DFT results

CoMnF6 in C2
functional: r²SCAN+U
density: 3.87 g/cm³
energy above competing phases: 36 meV/atom

K2Co(CO3)2 in P-1
functional: r²SCAN+rVV10
density: 3.32 g/cm³
energy above competing phases: 6 meV/atom
cohesive energy: 5.29 eV/atom

Nb2RuB2 in P4/mnc
functional: r2SCAN
density: 8.64 g/cm³
energy above competing phases: 33 meV/atom
cohesive energy: 7.00 eV/atom
states at Fermi level: 0.54 per eV per atom

IOF3 in Cm
functional: r²SCAN+rVV10
density: 4.45 g/cm³
energy above competing phases: 35 meV/atom
cohesive energy: 2.69 eV/atom

MnCoB in Ima2
functional: r2SCAN
density: 7.47 g/cm³
cohesive energy: 5.01 eV/atom
states at Fermi level: 0.409 per eV per atom

Mg2Cd2SeS3 in P-4m2
functional: r²SCAN+rVV10
density: 3.80 g/cm³
energy above competing phases: 38 meV/atom
cohesive energy: 3.47 eV/atom

PtTh2OCl in P-3m1
functional: r²SCAN+rVV10
density: 9.91 g/cm³
cohesive energy: 6.88 eV/atom
states at Fermi level: 0.515 per eV per atom

Eu2PBr2 in P-3m1
functional: r²SCAN+rVV10
density: 5.42 g/cm³
energy above competing phases: 36 meV/atom
cohesive energy: 4.17 eV/atom
states at Fermi level: 1.12 per eV per atom

Sr3BiO3I3 in R-3
functional: r²SCAN+rVV10
density: 3.98 g/cm³
energy above competing phases: 246 meV/atom
cohesive energy: 4.13 eV/atom

NiCo(CN2)2 in P-6m2
functional: r²SCAN+rVV10
density: 4.17 g/cm³
cohesive energy: 5.53 eV/atom

ordered Hf0.5Zr0.5O2 in P-4m2
functional: r2SCAN
density: 8.25 g/cm³
energy above competing phases: 37 meV/atom
cohesive energy: 7.64 eV/atom

CsAg2F7 in Pbcn
functional: r2SCAN
density: 4.23 g/cm³
energy above competing phases: 41 meV/atom
cohesive energy: 2.85 eV/atom

Li4Fe5MoO10 in P1
functional: r2SCAN
density: 5.10 g/cm³
energy above competing phases: 71 meV/atom
cohesive energy: 4.98 eV/atom

Mg3InGaO6 in R3m
functional: r2SCAN
density: 4.55 g/cm³
energy above competing phases: 50 meV/atom
cohesive energy: 4.97 eV/atom

Na2CrCl4 in P21/c
functional: r²SCAN+U
density: 2.52 g/cm³
energy above competing phases: 4 meV/atom

V2IrB2 in Cmmm
functional: r2SCAN
density: 10.46 g/cm³
cohesive energy: 6.52 eV/atom
states at Fermi level: 0.58 per eV per atom